Computed values

Crystal  Space group  System  Functional  Remark  Result
Al4S4TeSe  Cm  -1.5% (100) biaxial strain  HSE06+D3(BJ)  -  calculated minimum direct band gap 1.736 eV; E_strain 5.026 meV per atom; mean in-plane stress (negative in compression) -2.621 GPa
Be4CdSSe4  I-4m2  -  r2SCAN  -  calculated minimum direct band gap 2.812 eV
InAlPAs  R3m  +1% biaxial strain in the (0001) plane  HSE06  -  calculated minimum direct band gap 1.986 eV
GaCu2ScO4  P-3m1  -  LDA  -  calculated minimum direct band gap 1.708 eV
AlBN2  P-4m2  +1.5% (110) biaxial strain, out-of-plane dimension fixed  DD-r²SCANH  -  calculated minimum direct band gap 5.146 eV
Al4N3P  P-43m  pressure: 4 GPa  HSE06  -  calculated minimum direct band gap 0.708 eV
GaAl2As3  P3m1  +0.8% biaxial strain in the (11-20) plane  HSE06  -  calculated minimum direct band gap 1.866 eV
MgCd2S2Te  I-4m2  -  DD-PBE0  -  calculated minimum direct band gap 2.037 eV
CaBaSe2  P6_3/mmc  cell parameters taken from BaCaS2  HSE06  -  calculated minimum direct band gap 3.246 eV
AlGa4PAs4  R3m  -0.75% (0001) biaxial strain  HSEsol  -  calculated minimum direct band gap 1.562 eV
PtSrO3  Imma  -1% (100) biaxial strain  HSE06  -  calculated minimum direct band gap 1.363 eV; E_strain 2.754 meV per atom; mean in-plane stress (negative in compression) -3.644 GPa
GaIn5P4As2  P3m1  -  r2SCAN  -  calculated minimum direct band gap 0.412 eV
AlTaO4 (aluminum tantalate)  Cmmm  -  HSE06  -  calculated minimum direct band gap 3.557 eV
Al2GeS  I-42d  -1.5% (110) biaxial strain, out-of-plane dimension fixed  HSE06  -  calculated minimum direct band gap 2.044 eV; E_strain 5.342 meV per atom; mean in-plane stress (negative in compression) -2.677 GPa
ZnHg2MgS4  P3m1  -  mBJ  -  calculated minimum direct band gap 1.491 eV
Si2N2O  Cmc21  +1.12% shear strain between [001] and [100]  optB88-vdW  -  calculated minimum direct band gap 5.012 eV
CsNa2SbO4  I-42m  -  RS-DDH  -  calculated minimum direct band gap 5.850 eV
Pb3GeSe4  R-3m  cell parameters taken from Pb3SnSe4  HSE06  -  calculated minimum direct band gap 0.640 eV
InLiCs2Cl6  P-3m1  -  r²SCAN+SOC  -  calculated minimum direct band gap 4.246 eV
H2CdO2  Cm  +2% (001) biaxial strain  r2SCAN  -  calculated minimum direct band gap 2.393 eV
Al2SSe2  Cm  cell parameters taken from Ga2SSe2  HSEsol  -  calculated minimum direct band gap 2.181 eV
LuAlO3 (LuAP)  P2_1/m  cell parameters taken from ScAlO3  SCAN  -  calculated minimum direct band gap 5.109 eV
Cu3O  P-31m  pressure: 6 GPa  HISS  doubtful  calculated minimum direct band gap 1.321 eV
InNaSe2  I-42d  -  HSE06  -  calculated minimum direct band gap 2.408 eV